Calculated properties

Q: What does r2SCAN meta-GGA give for Ca substituting for Pd in PdAl2 in Fm-3m (5% Ca)?
A: The mean distance from the doped site to its 8 nearest neighbours is 3.260 Å and the change in volume per atom is 0.449 %.

Task: estimate the r2SCAN meta-GGA result for Hf_Au in purple plague (AuAl₂) (12.5% Hf).
Answer: mean distance from the doped site to its 8 nearest neighbours 2.812 Å and change in volume per atom 2.287 %